According to rVV10, Ag2InNiF8 in P2/m has a DOS near EF (about ±0.4 eV) of 0.510 states/eV per atom, a spin polarization around the Fermi energy of 14.55 % and a maximum local spin moment of 1.215 μB. At the HISS level, Ge8Si5C3 in #8 shows a DOS near EF (about ±0.4 eV) of 0.034 states/eV per atom. At the LDA level, SbAs3Ag4Se8 in R-3m (remark: doubtful: it includes the strain energy of another functional's geometry) shows a ΔHf of -0.1 eV/atom. At the r²SCAN level, the (11-20) surface of YSiO in R-3m (7.5 Å film) shows an electron affinity (EA) of 3.5 eV. According to PBEsol, V_Ta⁰ in Ti3TaN in #221 (40-atom simulation cell) has a DOS near EF (about ±0.4 eV) of 0.750 states/eV per atom. According to HSE06, Au_B in low-pressure magnesium boron nitride (substituted fraction x = 1/6) has a calculated maximum gap around the Fermi energy of 1.742 eV, a calculated energy separation between the highest filled and lowest empty states of 0.708 eV, a M_tot per cell of 2 μB and a maximum local spin moment of 0.453 μB. According to PBEsol, MgAlNO in #29 has an average high-frequency dielectric constant of 3.806 and a directionally averaged long-wavelength refractive index of 1.951. At the HSE06 level, the (10-11) surface of Rh4Cu in R-3m (9.2 Å film) (remark: doubtful: it includes the strain energy of another functional's geometry) shows a specific surface energy of 2.4 J m-2.